Relaxed structures from a DFT study of the aqueous oxidation of the In-P bond of In(OH)2(H2O)-PH2 (a cluster model of InP) by H2O2; 2 further explicit waters, multistep oxidation

They can include metastable forms and fragments. Learned potentials proposed many of the starting structures.

The reactants' complex (12 H, 1 In, 7 O and 1 P atoms, singlet), relaxed in B3LYP-D4 in a continuum of water:
21
pbc="F F F"
O 1.113 -1.381 -0.63
In -0.188 -1.044 1.167
O -0.232 1.058 1.05
O -1.976 -1.386 0.138
P 0.665 -2.28 3.164
O -2.065 0.569 -1.553
O -2.212 1.652 -0.604
O 0.585 0.537 -2.325
O 1.582 2.307 -0.47
H 2.062 -1.369 -0.424
H 0.93 1.893 0.163
H -2.1 -0.26 -0.959
H -2.021 -2.29 -0.208
H 2.008 -1.891 2.9
H 0.77 -3.5 2.438
H -1.452 1.493 0.041
H -0.33 1.451 1.932
H 0.96 -0.665 -1.335
H -0.384 0.598 -2.136
H 1.307 3.233 -0.55
H 0.979 1.275 -1.799

The products' complex (12 H, 1 In, 7 O and 1 P atoms, singlet), relaxed in B3LYP-D4 in a continuum of water:
21
pbc="F F F"
O 0.573 -3.171 -1.248
In -0.636 -0.845 1.69
O -1.746 -2.512 0.008
O 0.821 3.229 0.991
P 2.162 0.087 -0.436
O -1.958 2.682 1.406
O 1.44 -1.084 0.226
O -1.298 0.696 -0.384
O 1.29 1.232 -0.921
H -0.975 -2.851 -0.517
H -0.128 3.102 1.205
H 0.599 -2.93 -2.186
H -0.386 0.909 -0.716
H 3.123 0.592 0.463
H 2.92 -0.415 -1.512
H 0.982 -2.402 -0.771
H -2.077 -3.279 0.5
H -1.755 0.233 -1.103
H -2.087 2.223 2.25
H -1.866 1.959 0.745
H 1.004 2.543 0.311

An intermediate (12 H, 1 In, 7 O and 1 P atoms, singlet), relaxed in B3LYP-D4 in a continuum of water:
21
pbc="F F F"
O -1.374 -1.119 2.759
In -0.816 -0.058 1.091
O -1.012 -1.391 -0.513
O 1.4 -0.308 1.051
P -1.136 2.432 0.684
O 0.024 3.119 -0.028
O 0.263 -0.24 -2.583
O 1.873 1.333 -0.97
O 1.29 -2.746 -0.149
H -1.58 -0.507 3.482
H -1.91 -1.744 -0.605
H 1.557 -1.228 0.709
H 1.715 0.306 0.316
H -2.362 2.593 0
H -1.437 3.035 1.926
H -0.363 0.281 -3.107
H -0.287 -0.673 -1.873
H 1.341 0.818 -1.624
H 1.257 2.048 -0.671
H 1.195 -3.508 0.443
H 0.363 -2.442 -0.339

An intermediate (12 H, 1 In, 7 O and 1 P atoms, singlet), relaxed in B3LYP-D4 in a continuum of water:
21
pbc="F F F"
O -1.921 0.225 1.027
In 0.016 0.074 0.254
O 1.523 0.536 1.607
O 0.038 2.318 -0.387
P 0.031 -0.959 -2.077
O -1.085 -1.984 -2.283
O 2.307 2.955 0.892
O -0.028 -2.152 1.144
O -2.553 -2.297 0.071
H -2.347 1.029 0.694
H 2.129 -0.215 1.703
H -0.001 -2.162 2.115
H 0.887 2.715 -0.045
H -0.021 0.081 -3.036
H 1.307 -1.502 -2.362
H -2.552 -1.361 0.391
H 3.109 2.937 0.348
H -0.94 -2.449 0.896
H 2.181 2.016 1.219
H 0.05 2.433 -1.351
H -2.132 -2.238 -0.82

An intermediate (12 H, 1 In, 7 O and 1 P atoms, singlet), relaxed in B3LYP-D4 in a continuum of water:
21
pbc="F F F"
O -0.288 -1.251 -1.203
In -0.717 -0.496 0.703
O 1.239 -1.615 1.594
O -2.111 1.05 -0.403
P -2.284 -1.187 2.531
O 0.667 1.167 0.845
O 2.052 0.753 0.681
O 1.829 0.169 -1.933
O -0.185 2.836 -1.027
H -0.07 -2.194 -1.146
H 1.498 -2.388 1.067
H -2.763 1.457 0.19
H -1.54 1.796 -0.733
H -1.958 -2.565 2.393
H -3.404 -1.259 1.657
H 2.107 0.58 -0.303
H 1.861 -0.891 1.329
H 1.042 -0.425 -1.732
H 2.514 -0.418 -2.284
H 0.285 2.268 -0.35
H 0.226 2.611 -1.875

An intermediate (12 H, 1 In, 7 O and 1 P atoms, singlet), relaxed in B3LYP-D4 in a continuum of water:
21
pbc="F F F"
O -1.964 1.823 1.656
In -0.558 0.593 0.768
O 0.664 0.982 2.8
O -1.831 0.364 -1.154
P -0.255 -1.919 1.11
O 0.874 1.65 -0.329
O -0.301 -2.802 -0.137
O 1.86 0.17 -2.296
O -0.388 -1.41 -2.463
H -2.742 1.884 1.081
H 0.652 1.917 3.067
H 1.554 1.999 0.267
H -1.345 -0.279 -1.759
H -1.187 -2.346 2.086
H 0.952 -2.09 1.83
H -1.91 1.196 -1.648
H 1.604 0.746 2.743
H 2.633 -0.308 -1.96
H 1.545 0.736 -1.528
H -0.325 -1.995 -1.665
H 0.466 -0.911 -2.468

An intermediate (12 H, 1 In, 7 O and 1 P atoms, singlet), relaxed in B3LYP-D4 in a continuum of water:
21
pbc="F F F"
O -2.327 -1.818 -0.388
In 1.144 -0.049 -0.101
O 0.299 -2.151 -0.515
O -2.269 0.633 -1.536
P -0.178 0.403 2.028
O 3.12 -0.628 -0.262
O 0.357 0.668 -1.898
O 0.193 1.792 2.558
O 1.944 2.182 0.475
H -2.589 -1.731 0.542
H -0.705 -2.099 -0.479
H -2.497 1.347 -0.922
H -2.383 -0.898 -0.762
H -1.567 0.268 1.797
H 0.015 -0.612 2.996
H 2.883 2.174 0.724
H -1.279 0.718 -1.685
H 0.52 -2.485 -1.4
H 1.446 2.319 1.319
H 3.162 -1.585 -0.409
H 0.71 1.552 -2.083

An intermediate (12 H, 1 In, 7 O and 1 P atoms, singlet), relaxed in B3LYP-D4 in a continuum of water:
21
pbc="F F F"
O -2.521 -2.193 -0.951
In 0.847 -0.856 0.48
O -1.001 -1.558 1.119
O -1.888 -0.003 -2.396
P 2.265 0.543 2.066
O 1.491 -2.45 -0.65
O 0.35 0.604 -1.099
O 1.957 2.038 2.075
O 0.355 2.965 0.127
H -3.44 -2.279 -0.657
H -1.995 -1.969 -0.125
H -2.577 0.67 -2.284
H -2.217 -0.799 -1.897
H 2.149 -0.027 3.354
H 3.625 0.281 1.781
H 0.831 3.653 -0.363
H -0.511 0.419 -1.58
H -1.42 -0.917 1.713
H 0.969 2.693 0.862
H 2.432 -2.348 -0.857
H 0.299 1.529 -0.717

An intermediate (12 H, 1 In, 7 O and 1 P atoms, singlet), relaxed in B3LYP-D4 in a continuum of water:
21
pbc="F F F"
O -0.477 0.469 2.751
In 0.437 -0.703 -0.448
O 0.922 -1.659 1.712
O -2.522 1.188 -1.55
P 1.856 1.328 0.141
O 0.809 -2.51 -1.358
O -0.29 0.08 -2.53
O 1.521 1.939 1.502
O -1.509 -0.402 0.318
H 0.203 1.085 2.387
H 1.869 -1.67 1.921
H -1.134 0.582 -2.353
H -1.024 0.237 1.96
H 1.751 2.274 -0.907
H 3.227 0.988 0.039
H -2.289 0.586 -0.783
H -3.355 0.845 -1.908
H 0.518 -0.987 2.319
H -1.969 -1.25 0.416
H 1.132 -3.137 -0.693
H 0.323 0.716 -2.934

An intermediate (12 H, 1 In, 7 O and 1 P atoms, singlet), relaxed in B3LYP-D4 in a continuum of water:
21
pbc="F F F"
O 1.61 -2.273 0.161
In 0.315 -0.303 -0.284
O -1.469 -1.288 -0.908
O -3.047 0.803 -1.208
P -0.065 -0.012 2.23
O 1.274 -0.245 -2.119
O -0.637 1.839 -0.641
O 1.042 0.838 2.87
O 2.362 1.012 0.499
H 1.763 -2.795 -0.644
H 2.183 0.065 -1.998
H 2.361 1.898 0.106
H -2.547 -0.067 -1.104
H -0.203 -1.265 2.878
H -1.351 0.529 2.476
H -1.588 1.64 -0.868
H -0.262 2.263 -1.43
H -1.33 -1.723 -1.763
H 2.085 1.14 1.441
H 1.188 -2.885 0.786
H -3.683 0.828 -0.478

An intermediate (12 H, 1 In, 7 O and 1 P atoms, singlet), relaxed in B3LYP-D4 in a continuum of water:
21
pbc="F F F"
O 0.799 1.403 -1.417
In 0.548 -0.03 0.088
O 1.188 -1.698 -1.494
O 2.332 -0.45 1.045
P -1.597 -1.394 0.321
O -2.637 -0.98 1.365
O 0.053 1.658 1.607
O 1.24 -0.02 -3.591
O -1.839 0.75 3.225
H 0.045 2.013 -1.43
H 2.051 -2.086 -1.277
H 2.407 0.108 1.834
H 2.107 0.212 -3.954
H -2.168 -1.474 -0.971
H -1.197 -2.742 0.493
H 1.308 -1.227 -2.363
H -0.672 1.391 2.249
H -0.272 2.453 1.153
H 1.072 0.638 -2.849
H -2.555 1.38 3.399
H -2.212 0.096 2.568

The reactants' complex (12 H, 1 In, 7 O and 1 P atoms, singlet), relaxed in B3LYP-D4 in a continuum of water:
21
pbc="F F F"
O 2.261 0.167 -0.683
In 0.463 -0.383 0.761
O 0.263 1.684 1.111
O -0.779 -0.544 -0.956
P 1.549 -2.151 2.161
O -2.336 1.571 -0.795
O -2.261 1.884 0.618
O -1.685 -0.507 1.902
O 0.842 0.054 -2.962
H 2.943 -0.524 -0.68
H 0.121 -0.188 -2.311
H -1.8 0.716 -0.873
H -1.245 -1.393 -0.981
H 2.596 -2.378 1.226
H 0.718 -3.178 1.632
H -1.257 1.972 0.782
H 0.895 2.181 0.57
H 1.892 0.179 -1.609
H -1.622 -0.374 2.861
H 0.583 0.913 -3.329
H -2.141 0.297 1.554

An intermediate (12 H, 1 In, 7 O and 1 P atoms, singlet), relaxed in B3LYP-D4 in a continuum of water:
21
pbc="F F F"
O 1.062 -0.481 -1.748
In 0.579 -0.755 0.277
O -1.047 0.573 0.561
O -0.976 -2.413 -0.308
P 1.973 -1.929 1.983
O 2.606 1.482 -1.116
O 2.157 1.338 0.252
O -2.803 -0.603 -1.092
O 0.078 2.969 0.469
H 0.265 -0.239 -2.244
H -1.398 0.47 1.46
H -1.749 -1.916 -0.691
H -0.649 -2.992 -1.016
H 0.837 -2.401 2.699
H 2.116 -0.76 2.781
H 2.043 0.762 -1.559
H 1.467 2.063 0.333
H -3.684 -0.664 -0.693
H -2.264 -0.04 -0.467
H -0.462 2.124 0.48
H -0.15 3.413 -0.362
